We ran PBE+U on Na$_3$Cr$_4$Co$_5$O$_{16}$ [No. 1] and found that its lattice parameter a is 5.931 angstrom, its cell parameter along the b axis is 5.951 angstrom and its lattice constant c is 8.539 angstrom.

We ran r2SCAN on NiCu$_2$ [No. 139] (remark: without LO-TO splitting) and found that its highest optical phonon frequency at Γ is 257 cm⁻¹.

We ran LDA on ordered WS$_{1.5}$Te$_{0.5}$ [No. 156] and found that its formation energy per atom is -0.73 eV atom⁻¹.

When TlLiOS [No. 129] is calculated with vdW-DF-cx, the formation energy per atom is -0.73 eV atom⁻¹.

When TaCu [No. 123] is calculated with r2SCAN, the V/N is 14.8 A^3/atom.

We ran PBE on C16 Al$_2$Cu and found that its formation energy per atom is -0.17 eV atom⁻¹. Experiment gives Al2Cu (I4/mcm) a formation enthalpy of -40.2 kJ/mol, or -0.139 eV/atom (θ).

We ran MACE-MPA-0 (machine-learned potential) on Fe$_2$PtNi [No. 65] ((010) in-plane biaxial strain of +3%) and found that its strain energy is 14.63 meV atom⁻¹ and its avg. in-plane stress (+ = tension) is 5.889 GPa.

We ran PBEsol on HfNiSi$_2$ [No. 31] ((001) in-plane biaxial strain of +0.75%) and found that its longest Ni–X distance (X = first-shell neighbor) is 2.573 angstrom and its out-of-plane strain normal to (001) is -0.590 %.